Simulation summary

At the WC level, tetragonal barium titanium oxide (P4mm) (remark: doubtful: it includes the strain energy of another functional's geometry) shows an energy relative to the Amm2 phase of 0.73 meV per atom.